At the RPBE//rev-vdW-DF2 level, SiH₂N(CH₃)₂ on the Si-terminated (110) surface of Mo₃Si (remark: the same calculation in rev-vdW-DF2 missed its lab check) shows a formation energy ΔE_f with respect to gaseous CH₄, NH₃, SiH₄ and H₂ of 1.23 eV.
At the RPBE//rev-vdW-DF2 level, PF₂(ads) on IrSi(011) (b < a < c setting) with outermost Si layer (remark: the same calculation in rev-vdW-DF2 missed its lab check) shows an energy of formation from HF(g), PH₃(g) and H₂(g) of -1.48 eV.
At the r2SCAN+rVV10 level, 3L MoS₂ (AbA/BcB/AbA) (bottom-up stacking notation, uppercase anions, clamped-ion calculation with symmetric dual-gate doping and 300 K carriers) (remark: not checked against measurements; rough if the carriers fill a light pocket) shows an E_F − E_V at p = 3×10¹³ cm⁻² of -84 meV, an E_F − E_V at p = 1×10¹³ cm⁻² of -17 meV, an E_F − E_V at p = 0.3×10¹³ cm⁻² of 25 meV, a Fermi energy measured from the conduction band edge at a sheet electron density of 0.3×10¹³ cm⁻² of -52 meV, a Fermi energy measured from the conduction band edge at a sheet electron density of 1×10¹³ cm⁻² of -17 meV and a Fermi energy measured from the conduction band edge at a sheet electron density of 3×10¹³ cm⁻² of 23 meV.
According to PBEsol on r2SCAN geometries, the γ-line for a rigid shift of 1/2[11̄0] on the (111) plane of aluminium in Fm3̄m (remark: not checked against measurements) has an unstable stacking fault energy γ_usf with in-plane relaxation also allowed of 169 mJ/m².